crystal, space group, method, result
LaY2Cu, P4/mmm, DFT (PBEsol), "C13 34.29 GPa; C33 55.24 GPa; C44 32.14 GPa; unscreened plasma energy averaged over polarisation directions 4.050 eV; free-carrier plasma energy in the ab plane 4.379 eV; bare c-axis plasma frequency ωp,c 3.294 eV"
Pd2AlGa, "P4/mmm, No. 123", DFT (PBEsol), C13 156.2 GPa; C33 189.9 GPa; C44 72.26 GPa; ν (Hill average) 0.384; aggregate compressional wave velocity VP 4.970 km s⁻¹; transverse wave speed cT in a polycrystalline solid 2.157 km s⁻¹
CaMgAsH, P4/nmm, LDA+SOC, C13 33.66 GPa; C33 60.13 GPa; C44 35.59 GPa; ν (Hill average) 0.227; aggregate compressional wave velocity VP 5.273 km s⁻¹; transverse wave speed cT in a polycrystalline solid 3.134 km s⁻¹
Cs2NaLiSe2, "P-4m2, No. 115", DFT (PBEsol), C13 15.26 GPa; C33 29.99 GPa; C44 8.41 GPa; ν (Hill average) 0.284; aggregate compressional wave velocity VP 2.899 km s⁻¹; transverse wave speed cT in a polycrystalline solid 1.592 km s⁻¹
Ti2Ge5C7, "R3m, No. 160", DFT (PBEsol), C13 84.01 GPa; C33 353.9 GPa; C44 57.39 GPa; ν (Hill average) 0.278; aggregate compressional wave velocity VP 7.541 km s⁻¹; transverse wave speed cT in a polycrystalline solid 4.181 km s⁻¹
CdAl2Te4, "P-42m, No. 111", DFT (PBEsol), C13 22.78 GPa; C33 43.39 GPa; C44 19.82 GPa; ν (Hill average) 0.288; aggregate compressional wave velocity VP 3.308 km s⁻¹; transverse wave speed cT in a polycrystalline solid 1.805 km s⁻¹
LiBeAs, P63/mmc, DFT (PBEsol), C13 13.88 GPa; C33 44.32 GPa; C44 21.69 GPa; ν (Hill average) 0.197; aggregate compressional wave velocity VP 5.573 km s⁻¹; transverse wave speed cT in a polycrystalline solid 3.425 km s⁻¹
Lu2InS, "R-3m, No. 166", DFT (PBEsol), "C13 65.64 GPa; C33 125.8 GPa; C44 59.94 GPa; unscreened plasma energy averaged over polarisation directions 4.190 eV; free-carrier plasma energy in the ab plane 4.489 eV; bare c-axis plasma frequency ωp,c 3.518 eV"